Simulation summary

crystal, space group, system, expt., method, remark, valence band maximum below the vacuum level [eV]
CsKSnCl₆ (110), F-43m, 14.9 Å film, -, PBE, -, 7.24
InAl2N3, P3m1, "(11-20) surface, 4.9 Å film", -, r²SCAN, -, 5.11
AlB3N2P2, Cm, "sheet, 1 layer", -, PBE+D3(BJ), -, 5.32
HfSnS₄ (010), Pc, 12.6 Å film, -, AM05, -, 5.98
CdZnTe₂ (11-20), R3m, 9.0 Å film, -, HSE06+D3(BJ), -, 5.81
PbHCl (11-20), P6₃/mmc, 3.9 Å film, -, PBE, -, 4.91
Sb₂SeTe₂ (010), Cm, 8.4 Å film, -, PBE, -, 4.93
β-gallium(II) selenide, P6₃/mmc, "2D slab, 3 layers", GaSe (phase not stated): ionisation energy 5.4 eV, HSE06@PBE, -, 5.69
Zn3SSeTe, P3m1, "(11-20) surface, 8.2 Å film", -, PBEsol, -, 5.57
rubidium fluosilicate (110), Fm-3m, 12.2 Å film, -, HSE06@PBE, -, 9.87
β-cesium chloride (001), -, 6.9 Å film, CsCl (Pm-3m): ionisation energy 7.71 eV (photoelectric threshold), PBE, -, 5.77
InBPAs (11-20), P3m1, 7.4 Å film, -, PBEsol+D3(BJ), -, 4.88
Cd₂MgS₃ (11-20), P3m1, 8.2 Å film, -, PBEsol, -, 6.17
Zn₄SSe₂Te (11-20), P3m1, 4.0 Å film, -, HSE06@PBE, -, 6.60
GeSiO4, Cmmm, "(100) surface, 12.1 Å film", -, PBE+D3(BJ), -, 7.93
rutile GeO2, P42/mnm, "(110) surface, 12.5 Å film", -, PBEsol, -, 7.92
alpha-gallia (0001), R-3c, 6.7 Å film, -, PBE+D3, -, 7.28
Al₅P₄As (100), I-4, 17.4 Å film, -, PBE+D3(BJ), -, 5.16
Mo₂Te₃S, Cm, "2D slab, 1 layer", -, LDA, doubtful, 4.99
B₂CSe, R3m, "2D slab, 1 layer", -, PBE, doubtful, 3.81
periclase (magnesia), -, "(110) face, 10.5 Å film", MgO (Fm-3m): ionisation energy 6.7 eV (MIES), PBE+D3(BJ), -, 4.65
TiGe₂O₆ (001), C2, 5.9 Å film, -, revTPSS, -, 7.85
Cd₂HgS₂Te (11-20), P3m1, 6.4 Å film, -, PBEsol, -, 5.48
InAl₂BP₄ (11-20), P3m1, 9.4 Å film, -, PBE0@PBE, -, 5.75